Calculations on a neutral Fe vacancy in KFeSe2 (space group C2/c) (32-atom cell, from the pure elements) with GGA-PBEsol yield a formation energy of 2.14 eV. Calculations on a neutral oxygen vacancy (next to 1 Ti) in PZT 50/50 (Pb2ZrTiO6) (space group P4mm) (relative to the pure elements, supercell of 30 atoms) with LDA yield a formation energy of 5.54 eV.